Calculated properties

compound	space group	case	functional	result	lab value
Zn$_6$VO$_{16}$P$_3$	P1, #1	-	r²SCAN	LTC in the direction of easiest heat flow at 300 K from the phonon Boltzmann equation at the r2SCAN level 2.61 W m-1 K-1	-
Mn$_3$GeN	I4/mcm, #140	-	r²SCAN	shear modulus μ 58 GPa; Young modulus 146 GPa	-
In$_3$CdCs	I4mm, #107	-	r²SCAN+rVV10	density 6.30 g/cm^3; decomposition energy ΔE$_d$ (compound minus competing phases) 58 meV per atom; cohesive energy per atom 2.18 eV/atom; DOS at the Fermi level 0.48 per eV per atom	-
CrB-type tantalum monoboride	-	(111) surface plane	r²SCAN	surface energy 3.31 J m-2	-
InSc$_3$Se$_6$	R3, #146	-	r²SCAN	total magnetic moment per atom 0.00 μB/atom	-
alpha-cesium monoantimonide	-	-	AMSET without the carriers' screening of phonons (r²SCAN's bands fitted to HSE06's, with spin-orbit coupling)	relative contribution of polar optical phonons to hole scattering in the pure crystal at 600 K 94 %; AMSET p-type PF_best/PF_worst at 600 K and the optimal doping for the best axis 10.4; p-type PF_max (AMSET, best axis, 600 K) 15.8 μW/(cm K²); AMSET-predicted p-type electrical conductivity at a carrier density of 10¹⁹ cm⁻³ and T = 600 K 4 S/cm; μ$_h$ (p = 10¹⁹ cm⁻³, 600 K, AMSET) 2 cm²/(V s)	-
Bi$_2$Sr$_3$BaO	I4mm, #107	-	phonons at Γ and the response to a field (r²SCAN+rVV10)	total (electronic + ionic) dielectric constant passed to AMSET 17.7; effective polar-optical-phonon (POP) energy 21 meV	-
1:2 ordered perovskite barium magnesium tantalate	-	-	r²SCAN	LTC in the direction of easiest heat flow at 300 K from the phonon Boltzmann equation at the r2SCAN level 6.40 W m-1 K-1	-
γ-triphosphorus pentanitride	Imm2, #44	-	HSE06	theoretical electronic band gap 4.13 eV	P3N5 (amorphous): optical gap = 5.1 eV (film, approximate value)
GaFe	R-3m, #166	-	r²SCAN+DMFT at 600 K with a fixed double counting	relative change in resistivity for a tenfold reduction in the assumed scattering rate 0.00 %; thermoelectric power factor S²σ of the paramagnetic phase at 600 K from DMFT 0.2 μW/(cm K²); electronic contribution to the thermal conductivity of the paramagnetic phase at 600 K (DMFT) 7.5 W m-1 K-1	-
platinum digermanide	Pnnm, #58	-	r²SCAN, from the optical spectrum	ħω_p (Drude) 4.37 eV	-
CdCuCsS$_2$	I-4m2, #119	(116) surface plane	r²SCAN	ionization potential 4.23 eV	-